Compound & Space group & System & Theory & Remark & Result \\
\hline
tetragonal Ni2Sc2GeTe & I-42d & (103) face, spin-paired calculation & DFT (r2SCAN) & may be polar & surface energy per unit area 1.53 J/m2 \\
monoclinic BiYO4 & C2/c & - & DD-r²SCANH with spin-orbit coupling & - & difference between the lowest direct and fundamental band gaps (E_dir − Eg) in DD-r2SCANH 0.29 eV \\
Ti3TcO & P4/nmm & - & DFT-PBEsol & - & volume 12.8 Å^3/atom \\
trigonal HfSc2C2 & P-3m1 & - & r²SCAN+D4 & - & theoretical density 6.25 g/cm^3; formation energy ΔEcp relative to the most competing phases -16 meV/atom; N(EF) 0.25 per eV per atom \\
trigonal Ca2GeSe3 & P-3m1 & - & r²SCAN+rVV10 & - & K0 57 GPa \\
trigonal Sc4CaB4ON2 & P-3m1 & - & DFT (r2SCAN) & - & K0 177 GPa \\
tetragonal MoTa & P4/nmm & (102) face & DFT (r2SCAN) & - & E_vac − EF 4.66 eV \\
tetragonal Pb5SeS4 & I4/m & - & DFT (r2SCAN) & - & magnetic moment 0.00 μB/atom \\
Hf3Bi & I-4 & gap: HSE06 & r²SCAN, with independent particles & - & film thickness required to reach an optical density of 3 at 193 nm 45 nm; real part of the film's complex refractive index at 193 nm 1.84; extinction coefficient κ of the film at a wavelength of 193 nm 2.35 \\
hexagonal Mg2CaP2 & P63/mmc & - & DD-RSH-CAM & - & computed bandgap difference (lowest direct − fundamental, DD-RSH-CAM) 0.49 eV \\
Ga4SnSb2Te & I-42m & - & perturbation theory (r²SCAN) & - & electronic relative permittivity εel provided to AMSET 15.6 \\
hexagonal Co3Ge2Sb & P6/mmm & - & DFT (r2SCAN) & - & volume 14.3 Å^3/atom \\
trigonal IrOsRe6 & P-3m1 & - & DFT (r2SCAN) & - & theoretical density 21.48 g/cm^3; formation energy ΔEcp relative to the most competing phases 6 meV/atom; energy of cohesion 7.71 eV/atom; N(EF) 0.65 per eV per atom \\
orthorhombic Zr2CaO2N2 & Cmc21 & - & rev-vdW-DF2 & - & magnetic moment 0.00 μB/atom \\
TaO(AsO4) & Cc & - & DFT (r2SCAN) & without LO-TO splitting & highest-frequency Γ mode without LO–TO splitting 1023 cm⁻¹ \\
triclinic W2V2O11 & P-1 & - & r²SCAN+U, of the electrons alone, at long wavelengths & - & refractive index anisotropy (Δn) 0.458; optical index n 2.334 \\